Simulation summary

[PET-OMat-S (machine-learned potential)] trigonal Ta6CN2 (P312, no. 149), neutral N vacancy defect (site 1 of 2), 27-atom cell, from the pure elements: formation energy = 3.56 eV